Calculated properties

| compound | symmetry | system | functional | remark | result | experiment |
|---|---|---|---|---|---|---|
| TiSeTe | #156 | - | DFT-LDA | - | average volume per atom 23 Å³/atom | - |
| beta-disodium disulfide | #194 | neutral sulfur antisite on the sodium site (site 2 of 2), 32-atom cell, Na-rich | PET-OMat-S (machine-learned potential) | - | defect formation energy 4.4 eV | - |
| aluminium antimonide | #216 | (110) face, 6.5 Å film | LAK | - | surface energy per unit area 0.7 J m⁻² | - |
| Al2TaNbO8 | #71 | - | GGA-PBE | - | calculated energy gap 1.6 eV | - |
| HfZr3N4 | Pm-3m | S substituting for N (next to 6 Zr), 1 in 32 | MACE-MPA-0 (machine-learned potential) | - | substitution energy E_sub 2.1 eV | - |
| omega-Zr | P6/mmm | (0001) surface, 14.5 Å film | AM05 | - | work function φ 2.6 eV | Zr (P63/mmc): work function = 3.93 eV (photoelectric) |
| Na2MnCoAs2 | #115 | - | GGA-PBEsol | doubtful | density of states within about 0.4 eV of the Fermi energy 0.577 states/eV per atom; spin polarization around the Fermi energy 1.06 %; maximum atom-resolved spin moment 2.242 Bohr magnetons | - |
| GaAl2 | #12 | neutral gallium vacancy defect, 36-atom cell, Ga-rich | GGA-PBEsol | - | defect formation energy 0.5 eV | - |